Compound; System; Theory; Remark; Bond length C-H [Å]; Bond length C-C [Å]; Bond length C-Al [Å]; Height above the adsorbate-free surface's top heavy atom [Å]
a-SiO₂ functionalized with OH at 4.1 groups/nm²; "C atom (in C2H5Al; bonded to 2 H, C and Al) of the adsorbed product of the step O-H* + O-AlEt2* → (O)2AlEt* + C2H6 (earlier: AlEt3 monomer binds at O-H and loses Et as C2H6), coverage 0.69 × 10¹⁴ cm⁻²"; r2SCAN+rVV10; "one small patch, and a learned potential made the glass; the surface is metastable, as it has a lower form; the product may have lower forms"; 1.10; 1.54; 1.93; 2.1